Computed values

1. Mg₂FePtO₆ (space group R3̄, rhombohedral): SevenNet-0 (machine-learned potential) bulk elastic modulus 140 GPa
2. Sr₂IrPt₃In₄ (space group P4̄m2, tetragonal), at the lattice parameters of Sr₂IrPt₃Al₄: PET-OMAD-S (machine-learned potential) bulk elastic modulus 183 GPa
3. Zn₃Se₂Te (space group I4̄m2, tetragonal): DFT (PBEsol) bulk elastic modulus 59 GPa
4. NbMoN₂ (space group P6̄m2, hexagonal): r2SCAN meta-GGA bulk elastic modulus 348 GPa
5. rock-salt SnS (space group Fm-3m): DFT (PBEsol) bulk elastic modulus 60 GPa [lab value: SnS (alpha): bulk modulus = 36.6 GPa]
6. RhPt₅ (space group Cmmm, orthorhombic), at the lattice parameters of RhRu₅: r2SCAN meta-GGA bulk elastic modulus 457 GPa
7. Pd₃Hf (space group Pm3̄m, cubic): PET-OMAD-S (machine-learned potential) bulk elastic modulus 176 GPa
8. WRu₄ (space group I4/m, tetragonal): DFT (PBEsol) bulk elastic modulus 336 GPa
9. Na₂YBiTe₄ (space group P2/m, monoclinic): r2SCAN meta-GGA bulk elastic modulus 31 GPa
10. CaWF6 (space group Fm-3m): PET-MAD-S 1.6 (machine-learned potential) bulk elastic modulus 63 GPa
11. WAs (space group P4/nmm, tetragonal), at the lattice parameters of WSi: MACE-MPA-0 (machine-learned potential) bulk elastic modulus 468 GPa
12. LiTiIrSn (space group F4̄3m, cubic): HSE06 hybrid DFT bulk elastic modulus 165 GPa